Rb2FeO3 (rubidium iron oxide) (space group Cmcm) by r²SCAN+U → crystallographic density Dx 4.50 g/cc
intermetallic PdBi2 (space group Cmce) by r2SCAN meta-GGA → crystallographic density Dx 11.26 g/cc, energy relative to competing phases 103 meV/atom, atomization energy per atom 3.00 eV atom⁻¹, N(EF) 0.49 per eV per atom [measured: PdBi2 (froodite, C2/m): density 11.5 g/cm³ (synthetic, measured)]
PtSeS (space group P3m1) by r2SCAN meta-GGA → volume 21.6 Å³/atom
Ra3SeF4 (space group R-3m) by r²SCANh → volume 26.0 Å³/atom
NiMnCl4 (space group P21212) by r²SCAN+U+rVV10 → max. AM spin splitting 0.39 eV, avg. altermagnetic splitting ΔE_avg 0.055 eV, altermagnetic (AM) stabilisation energy ΔE = min(E_non-AM) − min(EAM) 6.1 meV per magnetic atom
CdAu2SiTe4 (space group I-4) by r²SCAN+rVV10 → crystallographic density Dx 7.15 g/cc, energy relative to competing phases 80 meV/atom, atomization energy per atom 3.08 eV atom⁻¹
ordered BaAs0.5P2.5 (space group Cm) by HSE06 hybrid DFT → calculated bandgap 1.17 eV
OsPS (space group P2_1/c) by HSE06 hybrid DFT → calculated bandgap 1.67 eV
calcite-type ScBO3 (space group R-3c) by r2SCAN meta-GGA → ε∞ (r2SCAN) 3.63
RhTiTe (rhodium titanium telluride) (space group F-43m) by DFT (PBE) → crystallographic density Dx 7.76 g/cc, energy relative to competing phases 176 meV/atom, atomization energy per atom 5.02 eV atom⁻¹, N(EF) 0.94 per eV per atom
RhOsS3 (rhodium osmium sulfide) (space group R32) by r2SCAN meta-GGA → E_form -0.42 eV atom⁻¹
Mg2ZnP2 (space group P3m1) by DD-r²SCANH with spin-orbit coupling → calculated bandgap 1.88 eV
Cs2MnBr4 (cesium manganese bromide) (space group Cmc2_1) by r²SCAN+U+rVV10 → E_form -1.67 eV atom⁻¹
CaLaTe2 (calcium lanthanum telluride) (space group Pmmn) by DFT (PBE) → calculated bandgap 0.00 eV
RbAgFeF6 (space group Pmmm) by r²SCAN+U → volume 16.1 Å³/atom
RbBiF6 (space group Fm-3m) by r2SCAN meta-GGA → E_form -2.37 eV atom⁻¹